Formula	Symmetry	Functional	Remark	Energy of mixing from TaSiTe and ZrSiTe in the P4/nmm structure [meV/atom]
TaZr3Si4Te4	I4mm	rVV10	doubtful	5.283
TaZrSi2Te2	Imma	vdW-DF-C09	doubtful: it includes the strain energy of another functional's geometry	7.100